- first-order saddle point on the gas-phase ligand-exchange pathway from TaI5 + Al(C2H5)3 to Ta(C2H5)I4 + Al(C2H5)2I, singlet path: ωB97X-D3(BJ) magnitude of the imaginary frequency 286 cm-1, total Hirshfeld charge on the first reactant's atoms 0.09 e
- orthorhombic TiSi (titanium monosilicide) (Pnma, orthorhombic), random vacancies on the Si sublattice, 12.0 per 100 lattice sites, or 24% of the Si sites, atoms at rest, averaged over directions: r2SCAN + Kubo-Greenwood on PBEsol geometries (remark: not checked against measurements; may be somewhat high, as the method gives the perfect crystal a resistivity too; the host has few or slow carriers, so it may be off severalfold; the lattice partly rebuilt itself on relaxing; a cell changed shape, which a film might not allow; not fully relaxed) residual resistivity 187 μΩ cm, residual resistivity per defect concentration 16 μΩ cm per % of sites
- low-density amorphous structure of InGaZnO4 at 5.24 grams per cubic centimetre, O atom (bonded to 1 In, 1 Ga and 1 Zn; 3.20 Å from the defect) at an O vacancy (charge 0; the missing O was bonded to 1 Ga and 2 Zn; nearest metals Zn at 1.4 Å, Zn at 1.6 Å, Ga at 1.6 Å, Zn at 3.5 Å and Ga at 3.6 Å): r2SCAN meta-GGA (remark: such values missed their lab check; a learned potential made the glass) quadrupole coupling C_Q of ¹⁷O 5.26 MHz, field-gradient asymmetry η 0.58
- adsorption structure of HCl on dehydrated a-SiO2 bearing 1.4 free OH nm⁻² and strained, surface-exposed silicon atoms, coverage 0.69 per nm², intact: RPA+rSE@PBEsol//r2SCAN+rVV10 (remark: not checked against measurements; one small patch, and a learned potential made the glass; the surface is metastable, as it has a lower form) adsorption energy (negative if bound) -0.44 eV
- tetragonal Ca5Ge3 (I4/mcm, tetragonal), r2SCAN structure: DFT (PBEsol) (remark: the structure isn't fully relaxed) mean Fermi velocity 2.12 ×10⁵ m/s
- Cl segregated to the coincidence interface between Mo(110) and Ru(0001), substituting on the most compressed Mo site, one solute atom per 1.05 nm², matched at 15:16 surface cells, rotated by 24.7°, Ru strained by 3% and 0.9%: r2SCAN meta-GGA (remark: not checked against measurements; an idealized interface, with no sites tried inside the Ru) segregation energy from a substitutional site in bulk Mo (negative if bound) -0.75 eV
- a-HfO2 (6.7 OH/nm²), reaction O-[C6H11]* + HfCl4 → O-HfCl3* + [C6H11]Cl at a full inhibitor layer of 3-hexyne (bound by hexyne + H* → C6H11*; 2.5 per nm²), 1.19 nm² cell: optB88-vdW//r2SCAN+rVV10 (remark: not checked against measurements; from a constrained structure, not a true saddle; one patch of a glass that a learned potential made) transition-state energy (relative to the separated reactants) 0.48 eV, activation barrier (from the adsorbed state) 1.88 eV
- CF2 adsorbed on bare wurtzite-phase ZnO(10-10), coverage 0.75 per nm², intact: r2SCAN+rVV10 (remark: not checked against measurements; a bond of the surface opens) adsorption energy (negative if bound) -2.39 eV